According to DFT (LDA), Sn2Te3 (space group R-3m) (+1.2% biaxial strain in the (0001) plane) has a N(E) within ~0.2 eV of EF of 0.509 states/eV per atom and a ⟨σ∥⟩ (tension positive) of 0.356 GPa. At the r²SCAN+rVV10 level, Mo1 Pd3 Si5 (space group P3m1, no. 156) shows a N(E) within ~0.2 eV of EF of 0.427 states/eV per atom. According to SG4, Cu1 Pt1 Rh1 Ti1 (space group Pmmm, no. 47) (at 4.5 GPa) has a N(E) within ~0.2 eV of EF of 0.207 states/eV per atom and a mean Fermi velocity ⟨vF⟩ of 4.147 10⁵ m/s. At the hybrid DFT (HSE06) level, Zr2Nb2Ge3 (space group C2/m) (+1.5% biaxial strain in the (001) plane) shows a N(E) within ~0.2 eV of EF of 0.333 states/eV per atom, an E_strained − E_unstrained of 6.284 meV per atom and a ⟨σ∥⟩ (tension positive) of 3.590 GPa. According to DFT-PBEsol, inverse perovskite La₃InN ((001)-plane biaxial strain: +4.5%) has a N(E) within ~0.2 eV of EF of 0.548 states/eV per atom, an E_strained − E_unstrained of 45.49 meV per atom and a ⟨σ∥⟩ (tension positive) of 5.732 GPa. According to DFT (r2SCAN), C15 CaIr₂ (space group Fd3̄m, no. 227) has a N(E) within ~0.2 eV of EF of 0.901 states/eV per atom. At the rev-vdW-DF2 level, Co1 Se2 (space group C2/m, no. 12) shows a N(E) within ~0.2 eV of EF of 0.361 states/eV per atom. According to DFT (LDA), Ag1 Al1 Pt1 Rh1 (space group F4̄3m, no. 216) (at 10 GPa) has a N(E) within ~0.2 eV of EF of 0.578 states/eV per atom and a mean Fermi velocity ⟨vF⟩ of 4.424 10⁵ m/s. At the DFT (LDA) level, Cr3Si-type V₃Ge shows a N(E) within ~0.2 eV of EF of 1.582 states/eV per atom. At the DFT (r2SCAN) level, Au1 Hf1 Pd1 (space group I4mm, no. 107) (constrained to the HfPdCu lattice) shows a N(E) within ~0.2 eV of EF of 0.314 states/eV per atom, a mean Fermi velocity ⟨vF⟩ of 6.244 10⁵ m/s, an arithmetic mean of the Voigt and Reuss shear moduli of 84.61 GPa, a Hill Young's modulus EH of 230.3 GPa, a C11 of 320.6 GPa and a C12 of 276.8 GPa. At the LAK level, Ni2 Sb1 Sn1 (space group P6̄m2, no. 187) ((112̄0)-plane biaxial strain: +1.5%) shows a N(E) within ~0.2 eV of EF of 0.520 states/eV per atom, a mean Fermi velocity ⟨vF⟩ of 6.240 10⁵ m/s, an E_strained − E_unstrained of 4.452 meV per atom and a ⟨σ∥⟩ (tension positive) of 2.325 GPa. According to DFT (r2SCAN), Ag2 Pt6 Zn1 (space group Fmmm, no. 69) ((001)-plane biaxial strain: +1.2%) has a N(E) within ~0.2 eV of EF of 0.860 states/eV per atom, an E_strained − E_unstrained of 3.006 meV per atom and a ⟨σ∥⟩ (tension positive) of 2.506 GPa.